Calculations on a loss peak (mostly the O-H stretch of weakly hydrogen-bonded OH bonded to Si; the higher in wavenumber of 2 such) in the infrared difference spectrum (after less before, reacting groups only, field normal to the surface, 20 cm-1 line width) of the step O-H* + Si(nPr)Cl3 → O-SiCl3* + C3H8 on α-cristobalite SiO2(101) with 4.9 single silanols per nm² (1.6 nm² cell) with r2SCAN+rVV10 (remark: not checked against measurements; the product may have lower forms) yield an infrared intensity lost (per cell, as that of one line of the same height) of 6.4 km/mol.